SrPo6Te2 (space group P4/nmm) (wavelength: 350, thickness: 10) was studied in DFT-PBEsol, where its yellowness b* equals 7, its chroma C* equals 7, its share of sunlight that a flat surface absorbs equals 10 %, its transmittance of daylight through a film 10 nm thick equals 43 %, its width of the hyperbolic range of photon energy equals 0.69 eV and its contrast of the reflectance between polarisations at 350 nm equals 16 points.
Ba2HgTe (space group Fm-3m) (wavelength: 800, thickness: 10) was studied in DFT-PBEsol, where its yellowness b* equals -27, its chroma C* equals 30, its share of sunlight that a flat surface absorbs equals 50 %, its transmittance of daylight through a film 10 nm thick equals 77 %, its width of the hyperbolic range of photon energy equals 0.00 eV and its contrast of the reflectance between polarisations at 800 nm equals 0 points.
Pb3Zn17S17 (space group P3m1) (wavelength: 555, thickness: 200) was studied in DFT-r2SCAN, where its yellowness b* equals -3, its chroma C* equals 5, its share of sunlight that a flat surface absorbs equals 76 %, its transmittance of daylight through a film 200 nm thick equals 5 %, its width of the hyperbolic range of photon energy equals 0.44 eV and its contrast of the reflectance between polarisations at 555 nm equals 18 points.
Within DFT-PBEsol, MgAuIn (space group F-43m) (wavelength: 633, thickness: 10) is found to have a yellowness b* of 31, a chroma C* of 31, a share of sunlight that a flat surface absorbs of 23 %, a transmittance of daylight through a film 10 nm thick of 56 %, a width of the hyperbolic range of photon energy of 0.00 eV and a contrast of the reflectance between polarisations at 633 nm of 0 points.